Computed values

tetragonal ordered KHg0.5Zn0.5H2(301) surface (I-42m, No. 121)
functional: r²SCAN
remark: perhaps lowered by a distortion
surface energy per unit area: 0.17 J/m^2

Sr2NdOsO6 (C2/m)
functional: r²SCAN
volume per atom: 14.6 Å3/atom